Relaxed structures from a DFT study of an N vacancy near the interface of pseudomorphic Al0.5Ga0.5N on GaN(0001)

They can include metastable forms and reference structures, such as a clean host or a free molecule. Learned potentials proposed many of the starting structures, and made any amorphous part.

A periodic cell (Al80Ga240N319, charge -1), relaxed in HSE06:
639
Lattice="12.7344 11.0283 0 -12.7344 11.0283 0 0 0 25.6158" pbc="T T T"
N 1.635 4.564 0.567
N 0.012 1.835 0.718
N -4.774 4.59 0.682
N -1.583 4.594 0.72
N -6.363 7.345 0.684
N -3.178 7.349 0.724
N 0.004 7.341 0.672
N 3.197 7.345 0.723
N 6.38 7.351 0.69
N -11.131 10.11 0.73
N -7.947 10.101 0.689
N -4.763 10.104 0.731
N -1.586 10.103 0.683
N 1.6 10.105 0.724
N 4.778 10.102 0.684
N 7.967 10.108 0.727
N 11.148 10.11 0.683
N -9.537 12.844 0.73
N -6.341 12.862 0.741
N -3.169 12.863 0.688
N 0.013 12.865 0.728
N 3.188 12.862 0.682
N 6.373 12.863 0.726
N 9.554 12.863 0.678
N -4.745 15.621 0.698
N -1.57 15.627 0.732
N 1.601 15.623 0.684
N 4.783 15.622 0.728
N -3.17 18.383 0.733
N 0.008 18.382 0.684
N 3.193 18.382 0.73
N 4.837 4.611 0.834
Ga -3.18 3.67 1.329
Ga 0.037 3.682 1.301
Ga 3.22 3.673 1.315
Ga -4.775 6.426 1.333
Ga -1.58 6.431 1.339
Ga 1.604 6.401 1.286
Ga -9.536 9.196 1.349
Ga -6.361 9.182 1.337
Ga -3.17 9.187 1.347
Ga 0.005 9.177 1.328
Ga 3.192 9.18 1.341
Ga 6.37 9.181 1.331
Ga 9.563 9.194 1.347
Ga -11.127 11.949 1.349
Ga -7.937 11.939 1.35
Ga -1.584 11.939 1.335
Ga 1.605 11.943 1.345
Ga 4.776 11.936 1.332
Ga 7.97 11.947 1.343
Ga 11.148 11.948 1.327
Ga -3.166 14.7 1.341
Ga 0.018 14.705 1.35
Ga 3.186 14.698 1.335
Ga 6.377 14.703 1.347
Ga -4.77 17.456 1.34
Ga -1.576 17.466 1.349
Ga 1.594 17.46 1.335
Ga 4.786 17.462 1.348
Ga 0.005 20.219 1.331
Ga 4.799 6.438 1.358
Ga -4.753 11.944 1.352
Ga -6.323 14.702 1.379
N -3.179 3.673 3.292
N 0.017 3.68 3.273
N 3.187 3.674 3.294
N -4.771 6.428 3.296
N -1.584 6.431 3.297
N 1.597 6.419 3.265
N 4.786 6.445 3.324
N -9.542 9.19 3.308
N -6.36 9.184 3.3
N -3.173 9.186 3.305
N 0.006 9.183 3.292
N 3.189 9.188 3.301
N 6.373 9.19 3.297
N 9.56 9.192 3.306
N -11.137 11.945 3.31
N -7.945 11.941 3.312
N -4.758 11.941 3.312
N -1.583 11.941 3.299
N 1.601 11.945 3.303
N 4.779 11.943 3.296
N 7.967 11.948 3.302
N 11.148 11.948 3.292
N -6.339 14.695 3.336
N -3.169 14.7 3.305
N 0.013 14.703 3.307
N 3.189 14.7 3.297
N 6.375 14.703 3.304
N -4.767 17.46 3.305
N -1.581 17.462 3.308
N 1.597 17.459 3.298
N 4.783 17.46 3.306
N 0.005 20.217 3.296
Ga 0.007 1.843 3.918
Ga -4.767 4.592 3.931
Ga -1.579 4.59 3.913
Ga 1.603 4.591 3.924
Ga 4.786 4.594 3.916
Ga -6.359 7.349 3.935
Ga -3.177 7.347 3.928
Ga 0.013 7.343 3.917
Ga 3.184 7.346 3.922
Ga 6.377 7.354 3.94
Ga -11.137 10.109 3.932
Ga -7.95 10.106 3.939
Ga -4.767 10.104 3.933
Ga -1.582 10.104 3.932
Ga 1.597 10.104 3.926
Ga 4.781 10.104 3.93
Ga 7.964 10.108 3.929
Ga 11.151 10.112 3.931
Ga -9.542 12.867 3.926
Ga -6.352 12.859 3.944
Ga -3.171 12.863 3.938
Ga 0.008 12.863 3.931
Ga 3.191 12.863 3.933
Ga 6.372 12.862 3.928
Ga 9.558 12.865 3.929
Ga -4.757 15.624 3.946
Ga -1.581 15.622 3.934
Ga 1.601 15.623 3.936
Ga 4.781 15.62 3.931
Ga -3.176 18.381 3.932
Ga 0.008 18.382 3.935
Ga 3.189 18.379 3.932
N 0.003 1.84 5.883
N -4.771 4.593 5.891
N -1.586 4.592 5.879
N 1.596 4.594 5.887
N 4.781 4.593 5.888
N -6.363 7.35 5.894
N -3.179 7.349 5.889
N 0.006 7.349 5.881
N 3.183 7.35 5.887
N 6.375 7.353 5.9
N -11.138 10.107 5.893
N -7.954 10.105 5.898
N -4.77 10.106 5.894
N -1.586 10.107 5.892
N 1.595 10.108 5.888
N 4.779 10.107 5.891
N 7.963 10.109 5.891
N 11.148 10.11 5.891
N -9.545 12.864 5.891
N -6.359 12.861 5.904
N -3.176 12.864 5.898
N 0.005 12.865 5.893
N 3.188 12.865 5.893
N 6.37 12.864 5.89
N 9.555 12.865 5.889
N -4.764 15.624 5.904
N -1.585 15.623 5.896
N 1.598 15.623 5.895
N 4.779 15.621 5.892
N -3.177 18.381 5.894
N 0.006 18.38 5.895
N 3.188 18.378 5.893
Ga -3.177 3.675 6.518
Ga 0.005 3.675 6.519
Ga 3.19 3.676 6.517
Ga -4.771 6.431 6.523
Ga -1.586 6.429 6.515
Ga 1.596 6.43 6.52
Ga 4.778 6.431 6.517
Ga -9.547 9.189 6.526
Ga -6.362 9.188 6.527
Ga -3.179 9.187 6.523
Ga 0.005 9.186 6.518
Ga 3.186 9.187 6.52
Ga 6.372 9.19 6.525
Ga 9.555 9.191 6.524
Ga -11.139 11.948 6.518
Ga -7.955 11.946 6.525
Ga -4.768 11.944 6.529
Ga -1.585 11.945 6.525
Ga 1.596 11.945 6.523
Ga 4.779 11.945 6.523
Ga 7.963 11.946 6.522
Ga 11.148 11.948 6.52
Ga -6.363 14.704 6.523
Ga -3.176 14.703 6.53
Ga 0.005 14.703 6.527
Ga 3.188 14.703 6.525
Ga 6.371 14.702 6.523
Ga -4.768 17.463 6.529
Ga -1.587 17.461 6.527
Ga 1.596 17.461 6.526
Ga 4.779 17.46 6.525
Ga 0.004 20.219 6.525
N -3.182 3.676 8.478
N 0.001 3.676 8.48
N 3.185 3.676 8.478
N -4.774 6.432 8.481
N -1.591 6.432 8.478
N 1.593 6.433 8.479
N 4.776 6.433 8.481
N -9.55 9.189 8.487
N -6.365 9.189 8.485
N -3.182 9.189 8.484
N 0.002 9.189 8.478
N 3.185 9.19 8.482
N 6.369 9.191 8.484
N 9.552 9.19 8.486
N -11.142 11.947 8.481
N -7.958 11.946 8.484
N -4.772 11.946 8.49
N -1.589 11.946 8.484
N 1.593 11.947 8.485
N 4.777 11.947 8.482
N 7.96 11.947 8.484
N 11.144 11.947 8.479
N -6.365 14.704 8.486
N -3.18 14.704 8.488
N 0.002 14.704 8.488
N 3.185 14.704 8.484
N 6.368 14.703 8.484
N -4.772 17.462 8.487
N -1.59 17.461 8.488
N 1.593 17.461 8.485
N 4.776 17.461 8.486
N 0.001 20.218 8.483
Ga 0 1.837 9.114
Ga -4.773 4.595 9.113
Ga -1.592 4.594 9.113
Ga 1.594 4.595 9.11
Ga 4.775 4.594 9.114
Ga -6.365 7.352 9.116
Ga -3.183 7.35 9.114
Ga 0.002 7.352 9.111
Ga 3.184 7.351 9.114
Ga 6.369 7.353 9.114
Ga -11.143 10.109 9.117
Ga -7.957 10.11 9.116
Ga -4.775 10.108 9.12
Ga -1.589 10.108 9.114
Ga 1.592 10.107 9.115
Ga 4.777 10.109 9.114
Ga 7.959 10.109 9.118
Ga 11.145 10.11 9.115
Ga -9.549 12.867 9.112
Ga -6.367 12.866 9.117
Ga -3.18 12.866 9.118
Ga 0.001 12.865 9.119
Ga 3.186 12.866 9.116
Ga 6.367 12.865 9.117
Ga 9.553 12.867 9.112
Ga -4.773 15.624 9.117
Ga -1.591 15.623 9.121
Ga 1.594 15.624 9.118
Ga 4.775 15.622 9.119
Ga -3.183 18.38 9.121
Ga 0.002 18.381 9.118
Ga 3.183 18.38 9.12
N -0.005 1.836 11.075
N -4.776 4.597 11.07
N -1.597 4.594 11.073
N 1.591 4.597 11.068
N 4.771 4.594 11.075
N -6.368 7.354 11.073
N -3.189 7.352 11.074
N 0 7.354 11.068
N 3.179 7.352 11.074
N 6.368 7.354 11.072
N -11.147 10.108 11.077
N -7.959 10.111 11.074
N -4.78 10.109 11.08
N -1.592 10.112 11.071
N 1.588 10.109 11.076
N 4.776 10.111 11.072
N 7.955 10.108 11.079
N 11.143 10.11 11.072
N -9.551 12.868 11.069
N -6.371 12.866 11.078
N -3.183 12.869 11.076
N -0.004 12.866 11.08
N 3.184 12.868 11.073
N 6.363 12.865 11.078
N 9.55 12.867 11.07
N -4.775 15.625 11.074
N -1.596 15.623 11.082
N 1.592 15.625 11.075
N 4.771 15.622 11.079
N -3.187 18.38 11.081
N 0.001 18.382 11.075
N 3.179 18.38 11.081
Ga -3.189 3.674 11.712
Ga -0.001 3.677 11.7
Ga 3.179 3.676 11.712
Ga -4.78 6.432 11.714
Ga -1.593 6.435 11.699
Ga 1.587 6.433 11.711
Ga 4.776 6.434 11.702
Ga -9.551 9.193 11.707
Ga -6.372 9.19 11.718
Ga -3.184 9.192 11.704
Ga -0.005 9.19 11.713
Ga 3.184 9.192 11.703
Ga 6.363 9.188 11.717
Ga 9.55 9.192 11.708
Ga -11.142 11.949 11.702
Ga -7.963 11.947 11.716
Ga -4.777 11.95 11.707
Ga -1.596 11.947 11.717
Ga 1.592 11.949 11.705
Ga 4.771 11.946 11.717
Ga 7.958 11.948 11.705
Ga 11.137 11.946 11.714
Ga -6.368 14.706 11.705
Ga -3.188 14.705 11.719
Ga 0 14.706 11.708
Ga 3.179 14.703 11.718
Ga 6.366 14.705 11.705
Ga -4.78 17.461 11.718
Ga -1.592 17.464 11.709
Ga 1.587 17.461 11.719
Ga 4.775 17.463 11.707
Ga -0.004 20.218 11.718
N -3.222 3.658 13.678
N 0.024 3.695 13.653
N 3.148 3.661 13.677
N -4.812 6.417 13.681
N 1.557 6.419 13.677
N -1.569 6.454 13.651
N 4.803 6.452 13.654
N -9.525 9.211 13.661
N -6.403 9.176 13.684
N -3.158 9.211 13.657
N -0.035 9.178 13.678
N 3.211 9.211 13.656
N 6.332 9.173 13.684
N 9.577 9.208 13.662
N -7.994 11.933 13.682
N -1.627 11.933 13.683
N 4.741 11.931 13.684
N 11.106 11.929 13.68
N -11.116 11.966 13.654
N -4.75 11.968 13.661
N 1.618 11.967 13.659
N 7.984 11.964 13.659
N -6.341 14.724 13.658
N -3.219 14.69 13.686
N 0.026 14.724 13.662
N 3.149 14.688 13.685
N 6.392 14.723 13.659
N -4.81 17.445 13.686
N 1.557 17.446 13.687
N -1.565 17.481 13.663
N 4.801 17.481 13.661
N -0.034 20.203 13.685
Ga -0.002 1.838 14.272
Al -4.783 4.596 14.264
Ga -1.598 4.599 14.269
Al 1.585 4.597 14.258
Ga 4.773 4.598 14.277
Al -6.374 7.355 14.266
Ga -3.188 7.357 14.276
Al -0.009 7.355 14.256
Ga 3.185 7.355 14.274
Al 6.36 7.351 14.269
Ga -11.145 10.114 14.282
Al -7.966 10.113 14.269
Ga -4.779 10.114 14.28
Al -1.599 10.112 14.264
Ga 1.59 10.112 14.277
Al 4.77 10.109 14.267
Ga 7.956 10.11 14.282
Al 11.136 10.109 14.268
Al -9.557 12.868 14.263
Ga -6.371 12.872 14.284
Al -3.19 12.869 14.268
Ga -0.002 12.87 14.281
Al 3.178 12.867 14.267
Ga 6.365 12.868 14.28
Al 9.544 12.866 14.264
Al -4.784 15.624 14.271
Ga -1.594 15.627 14.283
Al 1.586 15.625 14.269
Ga 4.773 15.627 14.28
Ga -3.187 18.382 14.284
Al -0.006 18.383 14.27
Ga 3.181 18.386 14.282
N 1.547 4.582 16.15
N -0.046 7.342 16.147
N 0.021 1.851 16.225
N -4.819 4.579 16.158
N -1.579 4.617 16.221
N 4.795 4.614 16.23
N -6.408 7.338 16.161
N 6.326 7.332 16.164
N -3.166 7.374 16.231
N 3.211 7.373 16.227
N -11.12 10.131 16.238
N -7.999 10.098 16.164
N -4.755 10.132 16.236
N -1.633 10.096 16.158
N 1.616 10.128 16.234
N 4.739 10.091 16.162
N 7.98 10.124 16.239
N 11.103 10.091 16.163
N 3.146 12.849 16.162
N 9.51 12.847 16.159
N -9.591 12.851 16.155
N -6.348 12.888 16.24
N -3.223 12.852 16.162
N 0.023 12.886 16.238
N 6.39 12.884 16.237
N -4.818 15.606 16.166
N -1.57 15.643 16.24
N 1.553 15.608 16.164
N 4.796 15.643 16.237
N -3.162 18.397 16.241
N -0.038 18.366 16.166
N 3.205 18.403 16.239
Ga -3.203 3.672 16.802
Al -0.013 3.678 16.778
Ga 3.165 3.675 16.802
Ga -4.793 6.431 16.804
Al -1.597 6.44 16.792
Ga 1.574 6.441 16.785
Al 4.772 6.431 16.81
Al -9.553 9.2 16.808
Ga -6.385 9.192 16.809
Al -3.187 9.199 16.8
Ga -0.018 9.19 16.802
Al 3.184 9.193 16.802
Ga 6.35 9.18 16.814
Al 9.55 9.194 16.807
Ga -1.609 11.947 16.808
Ga 4.761 11.941 16.809
Al 7.957 11.949 16.804
Ga 11.127 11.943 16.807
Al -11.142 11.958 16.806
Ga -7.98 11.951 16.816
Al -4.779 11.957 16.805
Al 1.591 11.951 16.803
Al -6.377 14.713 16.814
Ga -3.202 14.703 16.811
Al -0.001 14.71 16.805
Ga 3.168 14.701 16.808
Al 6.364 14.709 16.802
Ga -4.795 17.458 16.814
Al -1.593 17.468 16.808
Ga 1.577 17.46 16.811
Al 4.773 17.469 16.804
Ga -0.013 20.219 16.813
N -0.003 3.688 18.656
N 3.124 3.671 18.746
N 1.546 6.444 18.726
N 4.796 6.44 18.703
N -1.572 6.458 18.683
N -9.526 9.219 18.701
N -3.159 9.216 18.693
N 3.211 9.21 18.694
N 9.578 9.21 18.7
N -11.112 11.98 18.699
N -4.749 11.974 18.697
N 1.62 11.969 18.696
N 7.983 11.962 18.697
N -6.356 14.732 18.706
N 0.027 14.728 18.698
N 6.389 14.724 18.694
N -1.563 17.486 18.701
N 4.8 17.486 18.697
N -3.234 3.657 18.757
N -4.819 6.418 18.762
N -6.409 9.18 18.765
N -0.043 9.183 18.757
N 6.326 9.162 18.772
N -8.006 11.944 18.772
N -1.631 11.937 18.764
N 4.737 11.927 18.767
N 11.101 11.929 18.764
N -3.225 14.692 18.767
N 3.145 14.687 18.766
N -4.818 17.446 18.771
N 1.554 17.448 18.768
N -0.034 20.208 18.771
Ga 0.001 1.85 19.333
Al -4.794 4.594 19.332
Ga -1.599 4.603 19.323
Al 1.544 4.612 19.274
Al -6.382 7.356 19.335
Ga -3.186 7.362 19.331
Al -0.02 7.357 19.322
Ga 3.184 7.351 19.337
Al -7.975 10.12 19.34
Ga -4.776 10.122 19.338
Al -1.607 10.113 19.333
Ga 1.594 10.112 19.335
Al 4.762 10.101 19.339
Ga 7.957 10.107 19.342
Al 11.13 10.109 19.339
Ga -6.369 12.88 19.346
Al -3.198 12.87 19.339
Ga 0.003 12.874 19.337
Al 3.172 12.863 19.336
Ga 6.368 12.87 19.337
Al 9.535 12.862 19.334
Al -4.799 15.621 19.342
Ga -1.592 15.632 19.341
Al 1.58 15.624 19.337
Ga 4.775 15.632 19.337
Ga -3.186 18.384 19.343
Al -0.011 18.385 19.341
Ga 3.185 18.395 19.34
Ga 4.742 4.586 19.386
Al 6.341 7.335 19.353
Ga -11.138 10.134 19.351
Al -9.57 12.897 19.363
N 1.414 4.648 21.105
N -4.833 4.577 21.222
N -6.412 7.338 21.226
N 6.307 7.307 21.247
N -0.069 7.36 21.21
N -7.999 10.1 21.228
N -1.638 10.101 21.224
N 4.735 10.082 21.23
N 11.103 10.091 21.23
N 3.147 12.845 21.228
N 9.505 12.842 21.226
N -3.221 12.853 21.229
N -4.82 15.603 21.227
N 1.555 15.608 21.228
N -0.036 18.371 21.233
N 0.023 1.863 21.293
N -1.613 4.621 21.279
N 4.748 4.575 21.34
N -3.172 7.378 21.29
N 3.205 7.36 21.295
N -4.751 10.132 21.296
N 1.619 10.125 21.296
N 7.978 10.116 21.302
N -11.112 10.154 21.314
N -9.591 12.89 21.25
N -6.335 12.883 21.297
N 0.03 12.887 21.298
N 6.391 12.88 21.298
N -1.563 15.646 21.3
N 4.796 15.644 21.297
N -3.16 18.397 21.302
N 3.209 18.408 21.3
Al -0.035 3.699 21.832
Ga 1.548 6.438 21.828
Ga -3.218 3.67 21.861
Ga -4.797 6.429 21.861
Al -1.605 6.443 21.853
Al 4.75 6.38 21.913
Al -9.546 9.209 21.872
Ga -6.384 9.194 21.866
Al -3.186 9.199 21.865
Ga -0.023 9.194 21.861
Al 3.184 9.177 21.869
Ga 6.344 9.16 21.874
Al 9.553 9.191 21.871
Ga -1.607 11.949 21.867
Al 1.596 11.947 21.867
Ga 4.761 11.932 21.867
Al 7.957 11.941 21.868
Ga 11.132 11.947 21.864
Al -11.118 11.996 21.893
Ga -7.98 11.968 21.866
Al -4.773 11.956 21.873
Al -6.384 14.706 21.889
Ga -3.203 14.706 21.873
Al 0.004 14.71 21.868
Ga 3.169 14.698 21.866
Al 6.36 14.705 21.866
Ga -4.797 17.447 21.876
Al -1.588 17.471 21.871
Ga 1.58 17.462 21.868
Al 4.774 17.47 21.867
Ga -0.005 20.229 21.872
Ga 2.965 3.748 22.041
N -0.041 3.702 23.732
N -3.244 3.649 23.82
N 4.793 6.341 23.803
N -4.813 6.406 23.821
N 1.531 6.446 23.792
N -1.571 6.457 23.751
N 6.326 9.135 23.831
N -9.507 9.214 23.767
N -6.388 9.156 23.825
N -3.144 9.208 23.76
N -0.039 9.178 23.82
N 3.223 9.188 23.763
N 9.593 9.212 23.765
N -7.934 11.886 23.817
N -1.613 11.928 23.826
N 4.744 11.914 23.826
N 11.122 11.931 23.823
N -11.029 12.044 23.793
N -4.711 11.953 23.767
N 1.634 11.96 23.762
N 7.993 11.954 23.763
N -6.216 14.698 23.759
N -3.176 14.687 23.831
N 0.051 14.724 23.762
N 3.152 14.68 23.825
N 6.393 14.718 23.761
N -4.795 17.437 23.834
N 1.563 17.445 23.827
N -1.544 17.492 23.766
N 4.809 17.48 23.763
N -0.012 20.223 23.831
Al 1.563 4.591 24.222
Ga 0.03 1.859 24.378
Al -4.79 4.587 24.398
Ga -1.62 4.603 24.382
Al -6.368 7.343 24.399
Ga 3.203 7.306 24.38
Al 6.339 7.288 24.405
Ga -3.184 7.356 24.385
Al -0.016 7.356 24.386
Al -7.944 10.094 24.401
Ga -4.762 10.109 24.391
Al -1.593 10.109 24.398
Ga 1.604 10.097 24.385
Al 4.772 10.086 24.398
Ga 7.958 10.092 24.389
Al 11.148 10.114 24.399
Ga -11.107 10.159 24.394
Ga -6.331 12.869 24.393
Al -3.172 12.866 24.401
Ga 0.015 12.867 24.389
Al 3.185 12.856 24.398
Ga 6.373 12.86 24.388
Al 9.55 12.858 24.393
Al -4.74 15.618 24.41
Ga -1.564 15.632 24.393
Al 1.596 15.623 24.4
Ga 4.779 15.625 24.39
Ga -3.175 18.385 24.394
Al 0.008 18.394 24.4
Ga 3.19 18.39 24.392
Ga 4.755 4.305 24.473
Al -9.382 12.95 24.452
